Computed values

formula & case & method & reactant Rh-O distance to the leaving group [Å] & total Mayer-Wiberg bond order to the leaving ligand & Bader charge of the leaving ligand in the reactant [e] & electronic bond dissociation energy without fragment relaxation [kJ mol⁻¹] \\
\hline
gas-phase reaction Rh(acac)(C4H6) → Rh(C4H6) + acac & C4H6: butadiene, acac: acetylacetonato & PBE0-D3(BJ) & 2.033 & 0.71 & -0.63 & 507 \\